Calculations on Ge-site Ga (GaGe) (next to 4 Si) in Sn$_3$Ge$_2$Si$_7$ [Cm, No. 8] (substituted fraction x = 1/6) with r2SCAN yield an a-axis length of 13.49 Å, a b-axis length of 4.006 Å, a c of 11.64 Å, a ⟨d$_{NN}$⟩ (dopant site, 4-fold coordination) of 2.410 Å and a relative change in mean atomic volume of -0.063 %. With PBEsol, we obtain for the (111) face of ThCs$_2$Cl$_6$ [Fm-3m, No. 225] (slab thickness = 18.5 Å) an electron affinity (EA) of 2.16 eV. With PBEsol, we obtain for Al$_5$Ir$_4$Nb [P4/mmm, No. 123] a wavenumber of the lowest-lying optical phonon at the Brillouin zone centre (negative if imaginary) of 63.60 cm⁻¹. With MS0, we obtain for the (100) face of NbLaNaKO$_5$ [P4/nmm, No. 129] (slab thickness = 8.6 Å) an electron affinity (EA) of 0.94 eV. With r2SCAN+SOC, we obtain for Nb-site Hf (HfNb) (site 1 of 2) in monoclinic Nb$_6$C$_5$ [C2/m, No. 12] (substituted fraction x = 1/18) (remark: doubtful: it includes the strain energy of another functional's geometry) a substitution energy E$_{sub}$ of -0.85 eV. With PBEsol+U, we obtain for the (100) face of AlVO$_3$ [P2$_1$/m, No. 11] (slab thickness = 14.7 Å) (remark: not the ground state) an electron affinity (EA) of 4.00 eV. With mBEEF, we obtain for a neutral native C interstitial (C$_{\mathrm{i}}$) in ZrHf$_6$C$_3$N$_4$ [C2/m, No. 12] (42-atom cell, μ$_i$ = μ$_i$(pure element)) (remark: doubtful: it includes the strain energy of another functional's geometry) a formation enthalpy of 4.39 eV. With HSE06+D3(BJ), we obtain for a sheet of CdHgTe2 [P21/c] (3 layers) a m$_e$* of 0.15 mₑ. Calculations on neutral Fe on the Pd site (FePd) (next to 4 Hf and 8 Pd) in Pd$_6$FeHf [P4/mmm, No. 123] (periodic cell with 32 atoms) with PBEsol yield an average outward relaxation of the first-neighbor shell around the defect of -0.024 Å and a displacement d$_{max}$ of the most displaced host atom of 0.046 Å. Calculations on Si-site As (AsSi) (site 2 of 3) in WGeSi [Fmm2, No. 42] (substituted fraction x = 1/12) with LDA yield a density of states within about 0.4 eV of the Fermi energy of 0.216 states/eV per atom. Calculations on a neutral Pd vacancy (VPd) in AgPdY$_2$ [P4/mmm, No. 123] (32-atom cell, μ$_i$ = μ$_i$(pure element)) with N12 (remark: doubtful: it includes the strain energy of another functional's geometry) yield a formation enthalpy of 2.29 eV. Calculations on BiIn$_2$NaI$_6$ [R3, No. 146] with PBEsol yield a bulk modulus of 14 GPa. With SevenNet-l3i5 (machine-learned potential), we obtain for O-site F (FO) (next to 1 Hf and 2 Ti) in Ti$_2$HfGeO$_8$ [Immm, No. 71] (substituted fraction x = 1/32) a substitution energy E$_{sub}$ of -0.73 eV. With PBEsol, we obtain for CoIrZrSc [F-43m, No. 216] a density of states within about 0.4 eV of the Fermi energy of 0.666 states/eV per atom, a spin polarization P close to the Fermi level of 2.40 % and a maximum spin magnetic moment on a single atom of 0.996 Bohr magnetons. Calculations on Sc4Rh5In [P4/mmm] with HSE06 (remark: doubtful: it includes the strain energy of another functional's geometry) yield an E$_f$ of -1.17 eV/atom. Calculations on a neutral W vacancy (VW) (next to 3 S and 3 Se) in ordered W$_{0.75}$Mo$_{0.25}$S$_{1.5}$Se$_{0.5}$ [P-6m2, No. 187] (periodic cell with 36 atoms) with rVV10 (remark: doubtful) yield a total spin moment m$_s$ of the cell of 0.215 Bohr magnetons and a maximum spin magnetic moment on a single atom of 0.047 Bohr magnetons. With r2SCAN, we obtain for the (100) face of MgCaBa$_6$ [I4/mmm, No. 139] (slab thickness = 9.5 Å) a surface energy per unit area of 0.33 J/m2. With PBEsol, we obtain for the (100) face of CuIrBa [C2/m, No. 12] (slab thickness = 21.2 Å) a surface energy per unit area of 0.63 J/m2. With optB88-vdW, we obtain for CuPd$_2$Mg$_6$ [P-3m1, No. 164] a density of states within about 0.2 eV of the Fermi energy of 0.349 states/eV per atom. With PBEsol, we obtain for Fe$_3$CaO$_4$ [Pm-3m, No. 221] a density of states within about 0.4 eV of the Fermi energy of 0.726 states/eV per atom, a spin polarization P close to the Fermi level of -93.65 %, a modulus of rigidity (Hill average) of 64.97 GPa, a VRH Young's modulus of 173.4 GPa, a highest zone-center phonon frequency of the computed cell of 579.9 cm⁻¹ and a maximum spin magnetic moment on a single atom of 3.539 Bohr magnetons. Calculations on Lu substituting for La (next to 3 As, 2 Bi and 1 Sb) in La4As2SbBi [P2/m] (1 in 16) with r2SCAN+D3(BJ) yield a substitution energy E$_{sub}$ of 0.75 eV. With r2SCAN, we obtain for the (010) face of NiSi (nickel monosilicide) [Pmmn, No. 59] (slab thickness = 9.8 Å) an average nearest-neighbor distance ⟨d$_{NN}$⟩ of 2.306 Å, a film thickness (nucleus to nucleus) of 8.185 Å and a closest atom–atom distance of 2.263 Å. With r2SCAN+D3(BJ), we obtain for a nanosheet of LaH$_2$Cl [R-3m, No. 166] (3L) a m$_e$* of 1.74 mₑ. With r2SCAN, we obtain for NiPt$_4$ [I4/m, No. 87] a net magnetic moment μ of 0.50 μB/atom.